Computed values

crystal; space group; system; theory; remark; N(E) within ~0.4 eV of EF [states/eV per atom]
ScNi5Ga7; C2; -; DFT (r2SCAN); doubtful: the average over energy may be far from the value at the Fermi level itself, and can even change the other way; 0.476
Be12Mo; I4/mmm; neutral Be vacancy (14-fold site), 52-atom simulation cell; DFT (r2SCAN); -; 0.171
La5As4Sb; Immm; Ge replacing As (site 1 of 2), on 1 of 12 sublattice sites; DFT (PBEsol); doubtful: it relaxed to a cell whose proportions differ from the given one's by over 8%; 0.361
W2ZrMoS8; Pmm2; -; r2SCAN+rVV10; -; 0.246